Computed values

Al3 Ge1 Sm1 [I4mm, No. 107] by r²SCAN -> mean atomic volume 20 Å³/atom
B1 Mn1 N1 Ti1 [Cmcm, No. 63] by r²SCAN -> shear modulus μ 202 GPa, Young's modulus (Y) 480 GPa